Calculated properties

crystal, case, theory, outward z-displacement of MoO2 at time 9.85 fs [Å], outward z-displacement of MoO2 at time 23.33 fs [Å], outward z-displacement of MoO2 at time 38.95 fs [Å], outward z-displacement of MoO2 at time 54.53 fs [Å], outward z-displacement of MoO2 at time 75.9 fs [Å], outward z-displacement of MoO2 at time 96.1 fs [Å]
O-substituted monolayer MoS2 (2.9 O per nm² on S sites), "recoil ejection of MoO2 from the surface, E_kick = 19.18 eV away from the surface along its normal, on MoO2 as a whole incl. bridging ligands, single run, 4 Mo-S and 4 O-Mo anchoring bonds, Mo 1.66 Å below the topmost atom, 1.40 nm² cell, 0 K", r2SCAN molecular dynamics, 0.510, 1.06, 1.56, 2.02, 2.55, 3.01